Within r²SCAN, titanium-doped Ga2O3 in the α (R-3c) phase (Ti on 6.25% of Ga sites, 2.6×10²¹ Ti atoms per cm³) (periodic array of neutral dopants, at the undoped r2SCAN lattice, site symmetry 1, no spin-orbit coupling) (remark: not checked against measurements; another form is close in energy, and other methods may prefer it) is found to have a mean energy of the lowest Ti d resonance in the majority spin channel of the conduction band relative to the VBM of 3.84 eV, a bottom of the lowest majority-spin Ti d level in the conduction band, above the valence band edge of 3.83 eV, a lowest majority-spin Ti d CB resonance, upper edge above E_v of 3.86 eV, an occupancy of the lowest majority-spin Ti d level in the conduction band of 100 % and a titanium share of the lowest majority-spin Ti d band in the conduction band of 87 %.